DFT results

* Al2CuRu (space group P4/mmm, tetragonal): GGA-PBEsol bulk resistivity at room temperature 9 μΩ-cm